Calculated properties

- ZnInGaO₄ (space group R3m, No. 160), Er_Zn, ordered approximant, 1e20 defects/cc, each with charge +1, excl. free-carrier scattering, directional avg.: HSE06 (partly with r2SCAN force constants) + T-matrix and Boltzmann transport (remark: the same calculation in r2SCAN missed its lab check on dopants that give free carriers; the defect's scattering is probably a little low; the real, disordered material conducts heat much less well) lattice thermal conductivity at 200 K 29.4 W/(m K), lattice thermal conductivity at 400 K 14.0 W/(m K), lattice thermal conductivity at 600 K 9.33 W/(m K)